Computed values

One impact of a neutral 25 eV Ar atom on Cl-passivated Si(100) (2×1), one Cl per dimer atom, after 6.8 per nm² of Cl-to-F exchange (normal incidence, impact parameter 1.31 Å to Si (2.5 Å below the top) and 0.63 Å to another Si (3.8 Å below the top), slab at 0 K, depths below the host's highest atom, negative above it) was studied in r²SCAN molecular dynamics (remark: one trajectory, not a mean), where its kinetic energy of the substrate at t = 541.1 fs equals 3.67 eV.